First-principles data

Task: estimate the hybrid DFT (HSE06) result for a nanosheet of chromium silicon telluride [R-3] (2L) (remark: doubtful: the step to a band edge, which was taken from another method's bands, may not hold here).
Answer: CBM depth below vacuum 4.3 eV